{"compound": "ZB InP", "system": "P-on-In antisite defect neighboring a P-on-In antisite defect, q = -1, S = 1/2, approximately C1 symmetry", "method": "r2SCAN on HSE06 geometries", "remark": "this charge is never the stable one", "sum of In atomic spin populations [electrons]": 0.21, "sum of P atomic spin populations [electrons]": 0.79}
{"compound": "bixbyite In2O3", "space_group": "Ia-3", "system": "Mg on In's site next to N on O's site, charge +2, spin 1, on the In site with 6 O at a mean 2.19 Å, about C1 symmetry", "method": "PBEsol on HSE06 geometries", "sum of In atomic spin populations [electrons]": 0.07, "sum of Mg atomic spin populations [electrons]": 0.01, "sum of N atomic spin populations [electrons]": 1.14, "sum of O atomic spin populations [electrons]": 0.78}